Formula  Case  Theory  Remark  Core-level Zn 2p binding-energy shift (relative to its element's mean in the defect-free film) [eV]
amorphous InGaZnO4  Zn atom (neighbours O at 1.93, 1.94, 2.04 and 2.08 Å; nearest metal Zn at 2.90 Å; 2.61 Å from the defect) at interstitial H (charge +1; as a hydroxyl; nearest metals Zn at 2.3 Å, Ga at 2.5 Å, Zn at 2.6 Å, Ga at 2.7 Å and Zn at 3.4 Å)  HSE06 ΔSCF on r²SCAN geometries  not checked against measurements; a learned potential made the glass; without the cell's charged background, about 0.2 eV higher per unit of positive charge  0.45